Crystal; Case; Method; Remark; Strain energy relative to the unstrained cell [meV per formula unit]; Average in-plane stress (tensile positive) [GPa]
rutile TiO2; (111) film at -0.5% biaxial strain, space group C2/m; r2SCAN+rVV10; not checked against measurements; 2.1; -2.3